{"compound": "monoclinic zirconia", "space_group": "P2_1/c", "system": "Zr self-interstitial (Zr_i), charge +1, spin 1/2, about C1 symmetry, nucleus: O with 5 Zr at 2.16 to 2.44 Å and 1 O at 2.45 Å, 2.44 Å from the atom with the most spin", "method": "r2SCAN on HSE06 geometries", "quadrupolar coupling constant χ of oxygen-17 [MHz]": -2.13, "integrated spin magnetization in the atom's Voronoi volume [electrons]": 0.011}